HSE gives a vacancy of O in bixbyite In2O3 in Ia-3 (charge +1, spin 1/2, about C1 symmetry, nucleus: In with 6 O at 2.13 to 2.22 Å, 6.74 Å from the atom with the most spin) (remark: probably depends on the cell's size; the isotropic part lacks core polarization) an isotropic part of the ¹¹⁵In hyperfine interaction of 168 MHz and an anisotropic ¹¹⁵In hyperfine interaction constant b (A∥ = a + 2b) of 1.85 MHz. RPBE//r2SCAN+rVV10 predicts that the etch step H2O2(g) → H2O (near the surface, with no covalent bond to it) + O (on its neighbour Si and the site's own Si), with the surface's Si-Si (the named bond) parted (the first reaction of H2O2 near the Si-Si back bond of (*Si)SiF3; once the site has reacted with 2 HF) on H-terminated Si(100)-(2×1), one H per dimer atom (lateral cell area of 1.18 nm²) (remark: not checked against measurements) has an E_ads of the reactant prior to reaction (more negative = stronger binding) of 0.13 eV and a reaction energy with the separated reactants as the zero of energy of -4.85 eV. B2GP-PLYP-D3(BJ)//ωB97X-D3(BJ) predicts that the gas-phase dissociative electron attachment e⁻ + BaMe2 → BaMe⁻ + CH3 (remark: not checked against measurements) has a thermochemical onset at 0 K of 1.17 eV. LAK on r2SCAN geometries predicts that ZnO (space group P63mc) doped with 2.6×10²¹ cm⁻³ F (6.25% of the O sublattice) (periodically doped with neutral impurities, r2SCAN cell parameters from before doping, excluding SOC) (remark: not checked against measurements) has a dopant-induced VB edge shift (host-core reference) of -0.023 eV, a band-unfolding weight of the VBM state of 83 %, a VBM weight on F of 0.1 %, a CBM shift upon doping, with host-core alignment of -0.201 eV, a Bloch character retained by the conduction band edge of 97 % and a F share of the CB edge of 1.6 %. r2SCAN + defect scattering theory predicts that a substitutional Fe dopant in cubic Ir in Fm3̄m (remark: spin-orbit coupling would change it; the functionals differ widely) has a specific residual resistivity (dilute limit) of 3.09 μΩ cm per at.%. CCSD(T)//PBE0-D3(BJ) predicts that the gas-phase reaction CrO2Cl2 + H2O → CrO2Cl(OH) + HCl (remark: not checked against measurements; the program warned about an electronic state) has a 298 K reaction enthalpy of 16.8 kJ/mol. PBE0-D3(BJ)//ωB97X-D3(BJ) predicts that the gas-phase dissociative electron attachment e⁻ + Ru(allyl)Br(CO)2 → Ru(allyl)(CO)2⁻ + Br (remark: not checked against measurements) has a thermochemical onset at 0 K of 0.94 eV. rev-vdW-DF2//r2SCAN+rVV10 gives the reaction HF(g) → HF(surface, split or whole) on initially bare α-quartz SiO2(0001), closed by siloxane bridges, after adsorbing 0.7 HF per nm² (1.44 nm² cell) (remark: not checked against measurements; a rebuilt layer, which a real surface needn't reach) an avg. reaction energy, zero to current coverage of -1.34 eV. r2SCAN+rVV10 gives gallium-doped Al₀.₇₅Sc₀.₂₅N, rocksalt phase, doping level 16.7% of cation sites (fully relaxed Al₂₈Sc₁₂Ga₈N₄₈ supercell, one special quasi-random structure) (remark: this method missed its lab check) an energy difference from the wurtzite phase, E − E_wurtzite of 241.1 meV per formula unit. LAK on r2SCAN geometries predicts that an O atom (bonded to 2 In and 2 Zn at 1.99 to 2.40 Å) in low-density non-crystalline InGaZnO₄ (mass density 4.75 g/cm³) (melt-quench model no. 5, without defects) (remark: such values missed their lab check; a learned potential made the glass) has a ¹⁷O quadrupole coupling constant (C_Q) of 2.54 MHz. PBEsol (partly with r2SCAN force constants) + T-matrix and Boltzmann transport gives C incorporated on the Mg sublattice in cubic MgO in Fm3̄m (1E20 defects/cm3 of charge +2, C relaxes away from the ideal site, no phonon scattering by carriers, single-mode RTA, 300 K) (remark: the same calculation in r2SCAN missed its lab check on dopants that give free carriers; the defect's scattering is probably a little low) a frequency below which phonons contribute 50% of κL of 4.9 THz and a Λph at 50% cumulative κph of 27 nm. r²SCAN predicts that an O atom (bonded to 3 In and 1 Zn; 3.46 Å from the defect) at interstitial H (charge -1; as a hydroxyl; nearest metals Ga at 2.3 Å, In at 2.4 Å, In at 2.6 Å, Zn at 2.7 Å and In at 2.7 Å) in amorphous In-Ga-Zn oxide (In:Ga:Zn = 4:1:1) (remark: such values missed their lab check; a learned potential made the glass; metals trap two of the electrons, and in HSE06 such forms are almost never as stable as charge +1) has a ¹⁷O quadrupole coupling constant (C_Q) of 2.60 MHz and an EFG asymmetry parameter η of 0.64. r2SCAN-D4//PBE0-D3(BJ) predicts that the gas-phase reaction Ru(acac)3 + HF → RuF(acac)2 + Hacac (acac: acetylacetonato) (remark: not checked against measurements) has a 298 K reaction enthalpy of 120.4 kJ/mol. r2SCAN+rVV10 predicts that Li and Al co-doped wurtzite ZnO (16.7% and 16.7% of cation sites, respectively) (fully relaxed Zn₃₂Li₈Al₈O₄₈ supercell, one special quasi-random structure) has a cell volume per cation of 22.30 Å^3, a c/a ratio of 1.597 and a mean internal coordinate u of 0.3814. r2SCAN+rVV10 predicts that t-Hf₀.₅Zr₀.₅O₂:Sr (P42/nmc) with 3.12% Sr on the cation sublattice and 1.56% charge-compensating V_O on the O sublattice (fully relaxed Zr₁₆Hf₁₅SrO₆₃ supercell, one special quasi-random structure) (remark: not checked against measurements; the tetragonal cell is distorted, and is tetragonal only on average; the atoms moved further after the cell was relaxed, which leaves some stress) has a min(apc, bpc, cpc) of 5.086 Å, a length of the middle pseudocubic axis of 5.087 Å and a longest edge of the pseudocubic cell of 5.189 Å. LAK on r2SCAN geometries predicts that an O atom (bonded to 3 In and 1 Zn; 2.73 Å from the defect) at an O vacancy holding one H (charge -1; as H on metal; the missing O was bonded to 3 In and 1 Zn; nearest metals Zn at 1.8 Å, In at 1.8 Å, In at 2.2 Å, Zn at 2.9 Å and In at 3.2 Å) in amorphous indium-zinc oxide (2:1 In:Zn) (remark: such values missed their lab check; a learned potential made the glass; it may ionize in a larger cell; metals trap two of the electrons, and in HSE06 such forms are almost never as stable as charge +1) has a ¹⁷O quadrupole coupling constant (C_Q) of -2.15 MHz. r2SCAN+rVV10 gives tetragonal (P42/nmc) Hf0.5Zr0.5O2 with Y on 12.5% of the cation sites and W on 6.25% of the cation sites (stress-free, one quasi-random Hf13Zr13Y4W2O64 cell) (remark: the tetragonal cell is distorted, and is tetragonal only on average) a volumetric mass density of 7.957 g/cm^3 and an effective phonon frequency of the polar modes of 227 cm^-1. scalar-relativistic r2SCAN predicts that a free pair of neutral oxygen and silver atoms (zero of energy at infinitely separated atoms, lowest electronic state obtained) (remark: not checked against measurements) has an E_int at R = 1.1 Å of 29.81 eV, an E_int at R = 1.2 Å of 17.21 eV, an E_int at R = 1.3 Å of 9.308 eV, an E_int at R = 1.4 Å of 4.394 eV, an E_int at R = 1.5 Å of 1.389 eV and an E_int at R = 1.6 Å of -0.404 eV. r²SCAN predicts that a Zn atom (bonded to 3 O; to 4 O without the defect; 2.37 Å from the defect) at an O vacancy holding two H (charge 0; as two H on metals; the missing O was bonded to 2 In and 2 Zn; nearest metals Zn at 1.9 Å, In at 2.2 Å, Zn at 2.5 Å, In at 2.5 Å and Zn at 3.0 Å) in amorphous In-Ga-Zn-O (In:Ga:Zn = 3:1:1) (remark: not checked against measurements; a learned potential made the glass; with the core hole its sign may differ) has a Zn 1s BE shift (initial state only) vs. mean Zn BE of the defect-free film of 0.69 eV and an initial-state chemical shift of the Zn 1s XPS binding energy from the same atom's defect-free value of 0.77 eV. PBEsol ΔSCF on r2SCAN+rVV10 geometries predicts that a surface Zn atom (bonded to 3 O, and to C of the adsorbate; 1.0 Å below the adsorbate-free surface's top heavy atom) beside reacted InMe3 (split into C2H6In (on O) and CH3 (on Zn)) on hydroxylated wurtzite ZnO(0001) with a bridging OH density of 5.6 × 10¹⁴ cm⁻² (coverage 0.92 × 10¹⁴ cm⁻²) (remark: its lab check passed, but had no case like this; the slab has an unscreened polarization field; the slab's own field lowers the top's lines by roughly 0.2 eV against the substrate's; its calibration, in a metal, may not carry over; other products may be lower) has an EB(Zn 2p3/2) (adsorbate-free surface E_vac = 0, calibrated to one experimental line) of 1024.02 eV. HSE predicts that Ga incorporated on the Zn sublattice in sphalerite ZnTe has a closest gallium–tellurium distance, charge state +1 of 2.64 Å and a Δr(Ga) from the lattice site, q = +1 of 0.00 Å. transition-state theory on r2SCAN+rVV10 predicts that bis(ethylcyclopentadienyl)ruthenium adsorbed on a full inhibitor layer of (dimethylamino)trimethylsilane (bound by SiMe3(NMe2) + H* → SiC3H9* + C2H7N; 2.8 per nm²), less one molecule per cell, on Cu₂O(100) with 5.6 bridging OH/nm² (model of native copper oxide) (lateral cell area: 1.43 nm²) (remark: not checked against measurements; with estimated vibrations) has an activation energy for molecular desorption from the Arrhenius equation at 250 °C of 0.76 eV, a log10(ν_des / s⁻¹) for desorption of the intact molecule at 250 °C of 18.2, a decadic logarithm of the molecular desorption rate constant in s⁻¹ at 150 °C of 9.2, a decadic logarithm of the molecular desorption rate constant in s⁻¹ at 250 °C of 11.0 and a decadic logarithm of the molecular desorption rate constant in s⁻¹ at 350 °C of 12.1. ωB97M-V//ωB97X-D3(BJ) gives gaseous SiPhCl (name: chloro(phenyl)silicon) (remark: not checked against measurements) an adiabatic IP of 8.25 eV. RPBE + a Boltzmann size-effect model gives B19 MoRh (no grain boundaries, completely diffuse surface scattering, orientation average) (remark: not checked against measurements; its bulk resistivity comes from a calculation that missed its lab check; the lattice has imaginary phonons at 295 K in one or more functionals) a resistivity of a 5 nm wide square wire at 295 K of 27.3 uOhm cm, a resistivity of a 10 nm wide square wire at 295 K of 20.1 uOhm cm, a resistivity of a 20 nm wide square wire at 295 K of 16.6 uOhm cm and a resistivity of a 50 nm wide square wire at 295 K of 14.5 uOhm cm.